Calculated properties

[r2SCAN+U] monoclinic MgMn2Ge4O12 in #5: electron mass (along a) = 0.73 m_e, electron mass (along b) = 0.93 m_e
[r2SCAN+rVV10] orthorhombic GdPoAt in #59: electron mass (along b) = 0.84 m_e, electron mass (along a) = 1.2 m_e, electron mass (along c) = 1.9 m_e
[r2SCAN meta-GGA] triclinic CaCu(CO3)2 in #2: electron mass (at 3° from a) = 7.7 m_e
[r2SCAN+rVV10] Cd(NH3)2I2 in C2/m: electron mass (at 2° from the normal to the ab plane) = 0.28 m_e, electron mass (along b) = 0.29 m_e, electron mass (at 2° from a) = 0.41 m_e
[r2SCAN+rVV10] monoclinic SbPO4 (antimony phosphate) in #11: electron mass (at 24° from the normal to the ab plane) = 1.2 m_e, electron mass (along b) = 3.5 m_e, electron mass (at 24° from a) = 4.7 m_e
[r2SCAN+U] triclinic Ca2FeWO6 in #2: electron mass (along a) = 0.85 m_e, electron mass (at 3° from c) = 17 m_e, electron mass (at 2° from the normal to the ac plane) = 29 m_e
[r2SCAN meta-GGA] monoclinic Ba4GaNbO8 in #14: electron mass (along b) = 0.65 m_e, electron mass (along a) = 12 m_e
[r2SCAN meta-GGA] trigonal YAgS2 in #156: electron mass (in the ab plane) = 0.79 m_e, electron mass (along c) = 1.9 m_e
[r2SCAN meta-GGA] hexagonal NaAsO3NH3 in #173: electron mass (in the ab plane) = 0.49 m_e, electron mass (along c) = 0.51 m_e
[r2SCAN+U] monoclinic Ba4FeNbO8 in #14: electron mass (along b) = 1.8 m_e, electron mass (at 2° from a) = 26 m_e
[r2SCAN meta-GGA] orthorhombic Cd2PaPuO8 in #65: electron mass (along c) = 17 m_e, electron mass (along a) = 32 m_e, electron mass (along b) = 34 m_e
[r2SCAN+rVV10] C10H12BrNO4 in P-1: electron mass (at 16° from [111]) = 5.2 m_e, electron mass (along [1−1−1]) = 16 m_e